Calculated properties

Al(N(CH3)2)2Cp adsorbed on Al/Cu-terminated θ-CuAl2(101) by rev-vdW-DF2 (remark: the surface itself rearranges) => ΔE_ZPE,ads 0.06 eV, net QTAIM charge on the adsorbate -0.46 e, work-function difference between the surface with and without the adsorbate, one adsorbate per 1.88 nm² -0.90 eV, top harmonic vibrational frequency of the adsorbed species 3160 cm⁻¹
SiI3CH3 adsorbed on Si/Ti-terminated Ti5Si3(0001) by rev-vdW-DF2 (remark: the program warned about an electronic state; some starts fell apart, so it may be short-lived) => ΔE_ZPE,ads 0 eV, net QTAIM charge on the adsorbate -0.20 e, work-function difference between the surface with and without the adsorbate, one adsorbate per 1.44 nm² -0.93 eV, top harmonic vibrational frequency of the adsorbed species 3036 cm⁻¹
Al(C2H5)2(EtCp) adsorbed on Al-terminated Ni2Al3(10-11) by rev-vdW-DF2 (remark: an adsorbate's ring lies on the surface, and has nearly left its metal) => ΔE_ZPE,ads -0.06 eV, net QTAIM charge on the adsorbate -1.82 e, work-function difference between the surface with and without the adsorbate, one adsorbate per 1.93 nm² -0.14 eV, top harmonic vibrational frequency of the adsorbed species 3071 cm⁻¹